Crystal  Symmetry  System  Theory  Remark  Result
Sc₂BiSe (scandium bismuth selenide)  R3m  (112̄0) surface, 3.9 Å film  DFT (r2SCAN)  -  density of states within about 0.2 eV of the Fermi level 0.782 states/eV per atom
intermetallic YCo₂Ga₂  I4/mmm  -  HSEsol  -  density of states within about 0.2 eV of the Fermi level 0.410 states/eV per atom
intermetallic RhCu₅  C2/m  (010) surface, 7.3 Å film  DFT (LDA)  -  density of states within about 0.2 eV of the Fermi level 0.536 states/eV per atom
intermetallic Co₂NiCu₃  P3m1  (112̄0) surface, 3.7 Å film  hybrid DFT (HSE06)  -  density of states within about 0.2 eV of the Fermi level 0.228 states/eV per atom; spin polarisation near the Fermi level -5.63 %; largest spin moment on one atom 2.185 μB
Ni₄Si (nickel silicide)  I4/m  -  hybrid DFT (HSE06)  -  density of states within about 0.2 eV of the Fermi level 0.519 states/eV per atom
Zr4FeAg  -  (110) film, about 9 Å thick  DFT (r2SCAN)  -  density of states within about 0.2 eV of the Fermi level 0.926 states/eV per atom
Ti₂Cr₂C₃N  R3̄m  (112̄0) surface, 4.4 Å film  DFT (PBEsol)  -  density of states within about 0.2 eV of the Fermi level 0.726 states/eV per atom
BaLa₅Sb₆ (barium lanthanum antimonide)  C2/m  (010) surface, 6.9 Å film  BLYP  -  density of states within about 0.2 eV of the Fermi level 0.794 states/eV per atom
intermetallic Ca₄RhAg₃  R3̄m  (101̄0) surface, 7.3 Å film  DFT (LDA)  doubtful  density of states within about 0.2 eV of the Fermi level 0.373 states/eV per atom
intermetallic Ta₄Ir  I4/m  (101) surface, 9.0 Å film  DFT (r2SCAN)  -  density of states within about 0.2 eV of the Fermi level 0.810 states/eV per atom
VHfTaC3  I4mm  (100) surface, 9.4 Å film  hybrid DFT (HSE06)  -  density of states within about 0.2 eV of the Fermi level 0.254 states/eV per atom
intermetallic Co₂NiCu  P3m1  -  hybrid DFT (HSE06)  -  density of states within about 0.2 eV of the Fermi level 0.394 states/eV per atom; spin polarisation near the Fermi level -49.61 %; largest spin moment on one atom 2.024 μB
Ti₂VN₃ (titanium vanadium nitride)  P2₁/m  (010) surface, 7.4 Å film  DFT (r2SCAN)  -  density of states within about 0.2 eV of the Fermi level 0.561 states/eV per atom
CsReCl6  -  (11-20) film, about 14 Å thick (on the ordered crystal's own axes)  DFT (r2SCAN)  -  density of states within about 0.2 eV of the Fermi level 0.482 states/eV per atom; spin polarisation near the Fermi level 100 %; largest spin moment on one atom 1.424 μB
Ba₂PdGe (barium palladium germanide)  R3m  -  hybrid DFT (HSE06)  -  density of states within about 0.2 eV of the Fermi level 0.414 states/eV per atom; mean Fermi velocity 4.257 10⁵ m/s
NbRuCo  P63/mmc  (10-10) surface, 14.5 Å film  DFT (r2SCAN)  doubtful  density of states within about 0.2 eV of the Fermi level 0.527 states/eV per atom; spin polarisation near the Fermi level -18.33 %; largest spin moment on one atom 1.492 μB
intermetallic TiTaWAl  P4mm  (110) surface, 9.2 Å film  MS-PBEl  -  density of states within about 0.2 eV of the Fermi level 0.750 states/eV per atom
intermetallic Ta₄Mo  -  film, in (001) orientation,, about 8 Å thick ({100} on the underlying cubic axes), with V for the outermost Ta  DFT (r2SCAN)  -  density of states within about 0.2 eV of the Fermi level 1.020 states/eV per atom
Y₃ZnGa₃Ge₂ (yttrium zinc gallium germanide)  P6̄2m  (101̄0) surface, 6.1 Å film  HISS  -  density of states within about 0.2 eV of the Fermi level 0.227 states/eV per atom
intermetallic Ag₃Cu₇  P4mm  (110) surface, 7.7 Å film  hybrid DFT (HSE06)  doubtful  density of states within about 0.2 eV of the Fermi level 0.269 states/eV per atom
URuB4  Cmmm  (010) surface, 14.0 Å film  LDA+SOC  -  density of states within about 0.2 eV of the Fermi level 1.053 states/eV per atom
Hf2ZnC  P63/mmc  (10-10) surface, 5.6 Å film  DFT (LDA)  -  density of states within about 0.2 eV of the Fermi level 0.823 states/eV per atom
intermetallic W₄Ni₉  R3̄m  (101̄1) surface, 7.9 Å film  r²SCAN+rVV10  -  density of states within about 0.2 eV of the Fermi level 1.132 states/eV per atom
intermetallic Sc₄NiCu₃  P4/mmm  -  hybrid DFT (HSE06)  -  density of states within about 0.2 eV of the Fermi level 0.596 states/eV per atom